First-principles data

Formula, Symmetry, Method, Remark, Result
SnCuSi2O6, C2/c, SevenNet-0 (machine-learned potential), -, G_VRH 36.10 GPa; aggregate Young's modulus Y (VRH) 92.69 GPa; polycrystalline Poisson's ratio ν (Hill average) 0.284; polycrystalline longitudinal sound velocity 5.340 km/s; S-wave velocity of the polycrystalline material 2.934 km/s; θD from elastic constants 411.6 K
hexagonal AlBNP, P-6m2, vdW-DF-C09, without LO-TO splitting, highest phonon wavenumber at q = 0 (without LO–TO splitting) 1034 cm-1